1. chalcopyrite In₀.₅Ga₀.₅P: r2SCAN ρ 4.48 g cm⁻³, energy relative to competing phases 12 meV atom⁻¹, cohesion energy 3.44 eV atom⁻¹
2. SrFe2O(PO4)2 [Pnma]: r2SCAN+U ρ 3.83 g cm⁻³, energy relative to competing phases 10 meV atom⁻¹
3. Cu₃Au₄Ga intermetallic [Pmma, orthorhombic]: r2SCAN ρ 14.56 g cm⁻³, energy relative to competing phases 20 meV atom⁻¹, cohesion energy 3.58 eV atom⁻¹, density of states at the Fermi level 0.27 per eV per atom
4. Ni₅S₈ (nickel sulfide) [F-43m, cubic]: r2SCAN+rVV10 ρ 4.49 g cm⁻³, energy relative to competing phases 65 meV atom⁻¹, cohesion energy 4.20 eV atom⁻¹, density of states at the Fermi level 0.41 per eV per atom